According to HSE06, cubic Rb₂GeF₆ has a calculated Eg^dir of 8.77 eV.
According to r2SCAN+rVV10, CdSiP₂ (space group Pmc2₁) has a density ρ of 3.98 g/cm³, a decomposition energy (negative if stable) of 55 meV/atom and a crystal binding energy relative to isolated atoms of 3.53 eV/atom. When CdSiP2 (chalcopyrite, I-42d) is measured, the density is 4 g/cm³.
At the r2SCAN level, Ca₇Mg₅Te₄O₂₄ (space group R3) shows a V/N of 11.7 Å3/atom.
According to PBEsol with the coupling to phonons, Th₃ScPb₃Bi (space group R3m) has a Sommerfeld coefficient of 6.99 mJ/(mol K²).